crystal & symmetry & case & theory & remark & result \\
\hline
GaN(10-10), with one F on each top Ga and one H on each top N & - & C atom (in C3H9Si; bonded to 3 H and Si; one of 3 alike) of reacted SiMe3Cl (split into C3H9FSi (with F from the slab, with no bond to the surface) and Cl (on Ga)), 1.01 nm⁻² coverage & r2SCAN on r2SCAN+rVV10 geometries & other products may be lower & ground-state partial charge on C from Bader analysis -0.76 e; q$_{Bader}$(C) with the core hole (hole charge included) -1.42 e; change in adsorbate Bader electron population from the ground state to the core-hole state (overestimates electron transfer) 0.11; peak-to-peak variation of the initial-state carbon 1s shift among like atoms 0.16 eV \\
a-In–Ga–Zn–O with cation ratio In:Ga:Zn = 2:3:1 & - & O atom (neighbours Ga at 1.80 Å (which has 4 O), In at 2.09 Å (5 O), In at 2.15 Å (5 O); 3.24 Å from the defect) at an O vacancy (charge +2; the missing O was bonded to 2 Ga and 1 Zn; nearest metals Ga at 1.7 Å, Ga at 2.3 Å, Zn at 2.5 Å, Ga at 3.4 Å and Zn at 3.7 Å) & r2SCAN ΔSCF & not checked against measurements; a learned potential made the glass; includes a lasting rearrangement of the glass; without the cell's charged background, about 0.2 eV higher per unit of positive charge & O 1s chemical shift in binding energy, referenced to the average of all O sites in the defect-free film 0.11 eV \\
cubic ruthenium monoaluminide & #221 & $\mathrm{Sb_{Ru}}$, chemical potentials bounded by the elemental phases or spontaneous vacancy formation, competing compounds not considered & DFT-r2SCAN & not checked against measurements; may not be converged with the cell's size & solution energy of Sb under Ru-rich conditions, relative to bulk Sb 1.48 eV; solution energy of Sb under Al-rich conditions, relative to bulk Sb 0.06 eV \\
a-In–Ga–Zn–O with cation ratio In:Ga:Zn = 3:1:2 & - & hydroxyl's O at interstitial H (charge +1) & LAK ΔSCF on r2SCAN geometries & a learned potential made the glass; without the cell's charged background, about 0.2 eV higher per unit of positive charge; some sites aren't minima in HSE06; some sites include a lasting rearrangement of the glass & O 1s BE shift vs. the defect-free film's O mean (average of 29 sites) 1.61 eV; O 1s chemical shift with respect to the average O 1s binding energy in the defect-free film, lowest of 29 sites 0.85 eV; O 1s BE shift vs. the defect-free film's O mean (highest of 29 sites) 2.21 eV; site-averaged oxygen 1s core-electron binding energy shift (ΔCEBE) for the 9 sites bonded to 2 indium and 1 zinc atoms, relative to the oxygen mean in the defect-free film 1.66 eV; O 1s ⟨ΔE$_{b}$⟩ over the 6 sites with bonds to 3 In (zero at the mean O binding energy of the film without defects) 1.69 eV \\
reaction Rh(EtCp)* → Rh* + (EtCp)* on Rh(100) & - & - & harmonic transition-state theory on r2SCAN+rVV10//rev-vdW-DF2 & the same calculation in rev-vdW-DF2 missed its lab check on barriers; DFT didn't follow the whole path & log10 of the forward rate constant in s⁻¹ at 200 °C 3.1; log10 of the forward rate constant in s⁻¹ at 300 °C 4.7; log10 of the forward rate constant in s⁻¹ at 400 °C 5.8; log10 of the reverse rate coefficient in s⁻¹ per surface site at 300 °C, for unit coverages of the reacting species 1.3 \\
cubic trinickel silicide & #221 & ordered fcc (L1_2), tensile axis ∥ [100], σ$_{ij}$ = 0 except for the axial component & RPBE & past the first instability in r2SCAN & true tensile stress at 5% strain 10.2 GPa; true tensile stress at 7.5% strain 15.1 GPa; true tensile stress at 10% strain 19.8 GPa; true tensile stress at 12.5% strain 23.9 GPa; true tensile stress at 15% strain 27.4 GPa; true tensile stress at 17.5% strain 30.1 GPa \\
a-In–Ga–Zn–O with cation ratio In:Ga:Zn = 1:4:1 & - & O atom (bonded to 2 Ga and 2 Zn; 3.01 Å from the defect) at an O vacancy holding one H (charge +1; as H on metal; the missing O was bonded to 1 In, 1 Ga and 2 Zn; nearest metals Zn at 1.9 Å, Zn at 1.9 Å, In at 2.2 Å, Ga at 2.5 Å and Ga at 3.6 Å) & DFT-r2SCAN & such values missed their lab check; a learned potential made the glass & ¹⁷O quadrupolar coupling constant C_Q -2.55 MHz; asymmetry parameter η of the electric field gradient tensor 0.64 \\
pristine titanium (0001) substrate & - & Cl atom (bonded to 3 Ti of the surface) of the adsorbed product of the step MoCl5 → MoCl4* + Cl*, 0.84 nm⁻² coverage & r2SCAN on r2SCAN+rVV10 geometries & the product may have lower forms & ground-state partial charge on Cl from Bader analysis -0.76 e; q$_{Bader}$(Cl) with the core hole (hole charge included) -0.15 e; change in adsorbate Bader electron population from the ground state to the core-hole state (overestimates electron transfer) 0.48 \\
tetragonal SrTiO$_{3}$(001) exposing a bare TiO$_{2}$ surface plane & - & etch step *OH + *OH → *O + H2O(g) (H2O forming from OH and a neighbouring OH; once the site has reacted with 2 HCl), surface area of 1.21 nm² per cell & HSE06-D3(BJ)//r2SCAN+rVV10 & not checked against measurements; a better way to the gas may need less & energy change on desorption of the gaseous product 1.22 eV \\
β-Ga2O3 & C2/m & N on O's site next to a vacancy of O, on the O site with 4 Ga neighbours at a mean 2.01 Å and the O site with 4 Ga neighbours at a mean 2.01 Å, net spin 1 μB at charge +2 and 0 μB at charge +1, in a metastable form at charge +2 & HISS + one-dimensional multiphonon theory with HSE06 coupling & other routes probably dominate; depends on where the coupling is taken; such values missed their lab check badly, and real capture can be far faster & electron capture cross section by direct multiphonon emission at 300 K for the defect in charge state +2 2.4e-21 cm² \\
gas-phase reaction Zn(C2H5)2 → Zn(CH3CH) + C2H6 & - & - & ωB97M(2)//PBE0-D3(BJ) & not checked against measurements & ΔH$_{rxn}$ at 298 K 259.2 kJ mol⁻¹ \\
bare, unpassivated amorphous HfO$_{2}$ & - & O atom (in OH; bonded to H, and to Hf of the surface; accepting an H bond from O) of reacted H2O (split into OH (on Hf) and H (on O)), 0.84 nm⁻² coverage & HSE06 ΔSCF on r2SCAN+rVV10 geometries & its lab check passed, but had no case like this; one small patch, and a learned potential made the glass; other products may be lower & E$_{B}$(O 1s) (adsorbate-free surface E$_{vac}$ = 0, calibrated to one experimental line) 536.73 eV; XPS chemical shift of O 1s from the substrate component 1.11 eV \\
a free-standing (210) film of 8 cation layers cut from antipolar orthorhombic (Pbca) Hf0.5Zr0.5O2 & - & indexed on a 10.0 × 5.2 × 5.1 Å cell, Hf and Zr in alternate planes, with 6 H2O taken up on each face per 73 Å² cell & r2SCAN+rVV10 & not checked against measurements; sensitive to the arrangement of H & avg. cation Bader charge, cation layer no. 1 from higher-vacuum-level surface 2.69 e; avg. cation Bader charge, cation layer no. 2 from higher-vacuum-level surface 2.67 e; avg. cation Bader charge, cation layer no. 3 from higher-vacuum-level surface 2.67 e; avg. cation Bader charge, cation layer no. 4 from higher-vacuum-level surface 2.67 e; avg. cation Bader charge, cation layer no. 5 from higher-vacuum-level surface 2.67 e; avg. cation Bader charge, cation layer no. 6 from higher-vacuum-level surface 2.67 e \\
AlN (hexagonal, P63mc) with 6.25% Ge occupancy on the Al site (3.0×10²¹ cm⁻³) & - & periodic dopants in the neutral charge state, lattice vectors of the r2SCAN-relaxed undoped host, spin-orbit effects omitted & DFT-r2SCAN & not checked against measurements; its carriers are neither clearly free nor bound & calculated mean energy of the in-gap impurity band above the valence band maximum 4.76 eV; calculated offset from the valence band maximum to the bottom of the in-gap dopant band 3.74 eV; calculated upper edge of the dopant-induced band in the gap with respect to the valence-band maximum 5.33 eV; electron filling of the in-gap dopant band 50 %; Ge site-projected character of the impurity band (IB) within the bandgap 36 %; in-gap IB weight on the NN atoms of Ge 49 % \\
alpha-germanium & - & $\mathrm{Nb_{Ge}}$, neutral charge state, 1 unpaired electron, off-site Nb, resembling a vacancy–interstitial pair, defect concentration 1 × 10²⁰ cm⁻³ & r2SCAN + T-matrix and Boltzmann transport & this method missed its lab check; leaves out scattering by the defect's spin or reorientation; rough, as its electronic state depends on the k-points & ⟨τ$_{ph}$-def⁻¹⟩ at 0.5 THz (IFC perturbation only) 0.096 ns⁻¹; ⟨τ$_{ph}$-def⁻¹⟩ at 1 THz (IFC perturbation only) 2.0 ns⁻¹; ⟨τ$_{ph}$-def⁻¹⟩ at 1.5 THz (IFC perturbation only) 58 ns⁻¹; ⟨τ$_{ph}$-def⁻¹⟩ at 2 THz (IFC perturbation only) 79 ns⁻¹; ⟨τ$_{ph}$-def⁻¹⟩ at 3 THz (IFC perturbation only) 140 ns⁻¹; ⟨τ$_{ph}$-def⁻¹⟩ at 4 THz (IFC perturbation only) 170 ns⁻¹ \\
wurtzite aluminium nitride & #186 & $\mathrm{Mg_{Al}}$–$\mathrm{Si_{Al}}$, charge +1, spin 1/2, about C1 symmetry, nucleus: Si with 4 N at 1.74 to 1.79 Å, part of the defect, 3.78 Å from the atom with the most spin & DD-PBE0 on HSE06 geometries & the isotropic part lacks core polarization & ²⁹Si isotropic hyperfine coupling constant 1.00 MHz; axial component b of the ²⁹Si hyperfine tensor (A∥ = a + 2b) -0.23 MHz \\
amorphous InGaZnO$_{4}$ capped with amorphous SiO$_{2}$ (model no. 2) & - & Si atom (bonded to 4 O at 1.58 to 1.77 Å; 3.1 Å from the defect's centre; 5.5 Å into the amorphous SiO2 from the interface) at an O vacancy with added H (charge +3; 4.6 Å into the amorphous SiO2 from the interface) in a stack & DFT-HSE06 & one small model of the interface; includes a wider rearrangement of the stack; atoms move off their sites; the passivant doesn't stay bonded at the defect & ground-state intrinsic atomic orbital (IAO) charge on the silicon atom 1.87 e \\
amorphous indium gallium oxide with an atomic In:Ga ratio of 2:1 & - & O atom (neighbours Ga at 1.88 Å (which has 5 O), Ga at 1.98 Å (6 O), In at 2.18 Å (5 O), In at 2.50 Å (4 O); 2.75 Å from the defect) at an O vacancy (charge 0; the missing O was bonded to 4 In; nearest metals In at 1.6 Å, In at 2.2 Å, In at 2.2 Å, In at 2.6 Å and In at 3.6 Å), broadened by 1 eV, energy scale aligned to the experimental peak of ZnO & LAK with a full core hole on r2SCAN geometries & not checked against measurements; a learned potential made the glass & cross section at the 1st of 3 maxima in the O K-edge NEXAFS spectrum 0.93 Mb; O K-edge XANES peak height (absolute cross section, 2nd of 3 peaks) 0.54 Mb; peak absorption cross section σ$_{peak}$ at the oxygen K edge (3rd peak out of 3) 0.76 Mb \\
cleavage of HCOOH* into HCOO* and H* on the (10$\bar{1}$5) face of ruthenium predosed with 1.2 chd per square nanometre & - & 1.69 nm² cell, chd: 1,3-cyclohexadiene & r2SCAN+rVV10//rev-vdW-DF2 & the same calculation in rev-vdW-DF2 missed its lab check on clean surfaces' barriers; any barrier to entering the layer is left out & E$_{TS}$ relative to the gas-phase reactant -0.94 eV \\
zinc-blende gallium(III) phosphide & - & $\mathrm{Mg_{Ga}}$–$\mathrm{O_{P}}$, charge -1, Cs symmetry, local vibrational mode: the 2nd highest of 3 & HSE06 at r2SCAN's lattice & - & ω$_{harm}$ (64-site cell, 1 k-point) 496 cm-1 \\
4H-SiC(0001) with single-bilayer steps and hydrogen passivation everywhere but the reaction site & - & reaction H(g) + NH2* → NH* + H2(g) (abstraction by a radical) at a surface C atom at a step's edge, neighbouring C site occupied by H, cell area 2.62 nm² & HSE06-D3(BJ)//r2SCAN+rVV10 & not checked against measurements & adsorption energy before reaction (negative if bound) -0.05 eV; energy of reaction from isolated reactants to adsorbed products, before any product desorbs -0.53 eV; ΔE$_{des}$ of the gaseous product 0.08 eV \\
monoclinic zirconium oxide & - & $\mathrm{Ge_{Zr}}$–$\mathrm{Si_{Zr}}$, charge -1, spin 1/2, about C1 symmetry, nucleus: O with 3 Zr at 2.12 to 2.19 Å, 2.57 Å from the atom with the most spin & r2SCAN on HSE06 geometries & this charge is never the stable one; in a test radical the isotropic part was over 25% off the all-electron value & isotropic hyperfine interaction with the oxygen-17 nucleus -76.8 MHz; uniaxial hyperfine constant b of the oxygen-17 nucleus (A∥ = a + 2b) -13.5 MHz \\
Al-for-Co substitution at the coincidence-site-lattice interface of CoSi$_{2}$(111) and 3C-SiC(111), both Si-terminated & - & one impurity atom per 1.10 nm², near-coincidence match of 9:13 surface cells, in-plane rotation 13.9°, misfit accommodated by straining SiC 1.5% and 1.5% & DFT-r2SCAN & not checked against measurements; an idealized interface, with no sites tried inside the SiC & free-surface segregation energy from a substitutional site in bulk CoSi$_{2}$ (negative if bound), solute on the CoSi$_{2}$ fracture surface -1.95 eV \\
fluorinated α-Al2O3(0001), with 10.2 F per nm² & - & ligand transfer F* + NbCl5 → Cl* + NbFCl4, which hands Cl to a top Al atom (originally bonded to 2 O and 2 F), 1.37 nm² cell & HSE06-D3(BJ)//r2SCAN+rVV10 & not checked against measurements; the starting site has a lower form & adsorption energy before reaction (negative if bound) -1.40 eV; reaction energy at infinite separation of both reactants and products -0.06 eV; energy of reaction from the isolated reactants to the adsorbed products, without desorption -1.34 eV; energy change on desorption of the gaseous product 1.28 eV \\